DFT results

r2SCAN predicts that Y₂Hf₂N₃ (R-3m) has an energy relative to the most stable decomposition products of 40 meV atom⁻¹, an energy of cohesion of 6.72 eV/atom and a DOS at EF of 0.32 per eV per atom.

r²SCANh predicts that Bi₁₅GaZr₈O₄₀ (P1) (remark: with spin-orbit coupling) has an energy relative to the most stable decomposition products of 84 meV atom⁻¹.

r²SCAN+U gives SrBiFeTiO₆ (P2₁) (remark: with spin-orbit coupling) an energy relative to the most stable decomposition products of 41 meV atom⁻¹.

r2SCAN predicts that Th₆MnHg₂ (P-62m) (remark: with spin-orbit coupling) has an energy relative to the most stable decomposition products of 46 meV atom⁻¹.